Task: estimate the AM05 result for In4Ga3AlN8 (Pm) (+1.5% shear strain between [001] and [010]).
Answer: harmonic mean of the directional hole effective masses 0.252 mₑ, elastic strain energy 0.546 meV atom⁻¹ and stress in shear 0.866 GPa

Task: estimate the GGA-PBEsol result for BiS2 (C2/m).
Answer: harmonic mean of the directional hole effective masses 0.298 mₑ

Task: estimate the GGA-PBE result for Cu2ScLaO4 (C2/m) (at the lattice parameters of LaYCu2O4).
Answer: harmonic mean of the directional hole effective masses 2.794 mₑ

Q: What does GLLB-SC give for Cd6SSe2Te3 (Cm)?
A: The harmonic mean of the directional hole effective masses is 0.239 mₑ.

Task: estimate the r²SCAN result for InLu3O6 (Pm) (remark: doubtful).
Answer: harmonic mean of the directional hole effective masses 1.402 mₑ

Task: estimate the GGA-PBE result for CeOTe (F-43m).
Answer: harmonic mean of the directional hole effective masses 1.275 mₑ

Q: What does GGA-PBEsol give for BiNaS2 (I41/amd) (+3% equibiaxial strain in (001), other strain components zero)?
A: The harmonic mean of the directional hole effective masses is 0.192 mₑ, the elastic strain energy is 19.51 meV atom⁻¹ and the mean in-plane normal stress in the tension-positive convention is 4.159 GPa.

Task: estimate the GGA-PBE result for Lu2BeP2S (P-6m2).
Answer: harmonic mean of the directional hole effective masses 0.398 mₑ

Q: What does GGA-PBEsol give for SnSi5C6 (Cm) ((001)-plane biaxial strain: -1.2%)?
A: The harmonic mean of the directional hole effective masses is 0.744 mₑ, the elastic strain energy is 4.801 meV atom⁻¹ and the mean in-plane normal stress in the tension-positive convention is -5.639 GPa.

Task: estimate the r²SCAN result for SrSe (Fm-3m) (strained +3.6% in shear between [001] and [110]).
Answer: harmonic mean of the directional hole effective masses 0.496 mₑ, elastic strain energy 2.964 meV atom⁻¹ and stress in shear 0.831 GPa

Q: What does TPSS give for HfMg4N4 (P-43m)?
A: The harmonic mean of the directional hole effective masses is 1.201 mₑ.

Q: What does GLLB-SC give for cubic Cs3Sb (Fm-3m) (+2.4% uniaxial strain along [110], other dimensions held) (remark: doubtful)?
A: The harmonic mean of the directional hole effective masses is 1.013 mₑ.

Q: What does LDA give for GaBAsSb (R3m)?
A: The harmonic mean of the directional hole effective masses is 0.154 mₑ.

Q: What does optB88-vdW give for AlGaIn2O6 (Cm) (remark: doubtful)?
A: The harmonic mean of the directional hole effective masses is 2.561 mₑ.

Task: estimate the GGA-PBE result for HgCd5S3Se3 (Cm).
Answer: harmonic mean of the directional hole effective masses 0.157 mₑ

Q: What does GGA-PBEsol give for Ti2ScKO6 (P4/mmm)?
A: The harmonic mean of the directional hole effective masses is 1.163 mₑ.